Calculated properties

With r²SCAN+rVV10, we obtain for polar orthorhombic (Pca21) HfO2 with Al on 3.12% of the cation sites and H on 1.56% of the anion sites (stress-free, one quasi-random Hf31AlO63H cell) an ECN of H of 2.9 and an average length of bonds to H of 2.045 Å.